DFT results

According to PBEsol, the amorphous phase of TiAl (amorphized by a melt-quench cycle) (remark: a learned potential made the glass) has a density of 3.79 g/cm³ and a volume change from the P4/mmm crystal with as many atoms (uncertain by 0.5 points or more) of 4 %.